Calculated properties

At the DFT (PBE) level, CoLaGe [P4/nmm] shows a bulk modulus of 60 GPa.